Calculations on a surface Si atom (bonded to 3 N, and to N of the adsorbate; 0.3 Å below the adsorbate-free surface's top heavy atom; one of 3 alike) beside intact adsorbed W(NtBu)2(NMe2)2 on beta-Si₃N₄ (0001) (clean surface) (coverage = 0.67/nm2) with PBEsol ΔSCF on r2SCAN+rVV10 geometries (remark: its lab check passed, but had no case like this; the surface is metastable, as it has a lower form; partly dissociated, with a bond stretched by over 18%) yield an E_B(Si 2p3/2) (adsorbate-free surface E_vac = 0, calibrated to one experimental line) of 106.86 eV and a Si 2p3/2 chemical shift referenced to the substrate's own Si 2p3/2 line of 0.14 eV.